First-principles data

When a bilayer of WSSe (S-W-Se from the bottom) in AbA AcA stacking (sites lettered from the bottom, anions in capitals) is calculated with HSE06-D3(BJ) on r2SCAN+rVV10 geometries (remark: not checked against measurements; sensitive to the layer spacing, which this method didn't relax), the stacking energy relative to AbA BaB is 129.09 meV per unit cell.
When gaseous Ti(NEtMe)2⁻ (doublet, anion of: bis(ethylmethylamido)titanium) is calculated with PBE0-D3(BJ)//ωB97X-D3(BJ), the electronic energy of the quartet relative to the doublet is 0.16 eV.